DFT results

CaHfPt$_{2}$Al (I$\bar{4}$m2); r2SCAN+SOC; electronic density of states near the Fermi level (within about 0.2 eV): 0.606 states/eV per atom